Q: What does PBE0-D3(BJ) give for gaseous GaBr3(NMe3)?
A: The Ga-Br distance (centre to ligand) is 2.305 Å, the Ga-N distance (centre to ligand) is 2.073 Å, the intrinsic atomic orbital charge on the central Ga is 0.57 e and the Bader charge on the central Ga is 1.48 e.